{"formula": "In2GaAl2Sb5", "sg": "R3m", "case": "at 0.5 GPa", "xc": "r²SCAN", "relative change in volume ΔV/V0 [%]": -0.976}